First-principles data

At the SG4 level, Cu2TiAs2 in P-3m1 (constrained to the Cu2HfAs2 lattice) shows a lowest optical phonon at the zone centre (negative if imaginary) of 84.98 cm⁻¹.
According to HISS, Ca2RhPt3 in R-3m has a lowest optical phonon at the zone centre (negative if imaginary) of 78.31 cm⁻¹.
According to PBEsol+SOC, TaTiCN in P-6m2 has a density of states within about 0.2 eV of the Fermi level of 0.673 states/eV per atom, a largest spin moment on one atom of 0.382 μB and a largest orbital moment on one atom, in size of 0.006 μB.
At the HSE06 hybrid DFT level, ZrScRh10 in C2/m (-1.5% strain applied along the [100] axis) shows a volume of 14.4 Å³/atom.
According to HSE12s+SOC, CaYAgTe3 in Cmcm has a calculated smallest direct gap of 1.385 eV.
According to r²SCAN+SOC, InGa3P2Sb2 in Pm (-4.5% strain applied along the [100] axis) has a calculated band gap of 0.00 eV.
According to r2SCAN meta-GGA, Ga4B2As5Sb in P3m1 has a volume of 20.4 Å³/atom.
According to DFT (PBEsol), alpha-Ta2C in P-3m1 (+3.6% shear strain between [11-20] and [1-100]) has a density of states within about 0.2 eV of the Fermi level of 0.240 states/eV per atom, an energy relative to the unstrained cell of 9.108 meV/atom and a shear stress of 5.846 GPa.
At the PET-MAD-S 1.6 (machine-learned potential) level, RbBa2TlI6 in R3 shows a shear modulus (Hill average) of 2.49 GPa, a Young's modulus (Hill average) of 6.97 GPa, an elastic constant C11 of 16.46 GPa, an elastic constant C12 of 12.73 GPa, an elastic constant C13 of 9.64 GPa and an elastic constant C33 of 12.00 GPa.
According to DFT (PBEsol), AgAuAlAsS4 in P1 has a mean electron mass of 0.53 m_e.
At the DFT (PBEsol) level, Rb2NaAlF6 in P-3m1 (remark: without LO-TO splitting) shows a top optical phonon of 596 cm-1.
According to r2SCAN meta-GGA, VRu2 in Immm (constrained to the VNi2 lattice) has a mean distance to the nearest neighbour of 2.488 Å and a mean distance from the Ru site to its 12 nearest neighbours of 2.505 Å.
According to vdW-DF-cx, Lu2N in R-3m (constrained to the Y2N lattice) has a density of states within about 0.2 eV of the Fermi level of 0.839 states/eV per atom.
At the r2SCAN meta-GGA level, VCu2 in Immm (constrained to the VNi2 lattice) shows a calculated band gap of 0.00 eV.
At the PBEsol+DMFT level, ZrNi2Ag3 in P6/mmm shows a largest lasting moment of a d shell in the paramagnet of 0.090 μB, a largest instantaneous moment of a d shell of 1.010 μB and a mass enhancement of the quasiparticles of 1.259.
At the optPBE-vdW level, Hf3Se4Te2 in P3m1 shows an energy of formation of -1.19 eV/atom.